Formula & System & Method & Remark & Shortest C_ads–Zn_surf bond distance [angstrom] & Shortest O_ads–Zn_surf bond distance [angstrom] & Shortest C_ads–O_surf bond distance [angstrom] & Largest C-O bond length change upon adsorption [angstrom] \\
\hline
CO adsorbate on a fluorinated wurtzite-type ZnO(10$\bar{1}$0) slab, 11.9 F atoms/nm² & undissociated, 0.75 molecules/nm² & r2SCAN+rVV10 & the surface is metastable, as it has a lower form; a bond of the surface opens & 1.97 & 1.94 & 1.28 & 0.141 \\